NaAlTe2 (No. 43) was studied in r2SCAN+rVV10, where its mean atomic volume equals 31.5 Å^3/atom.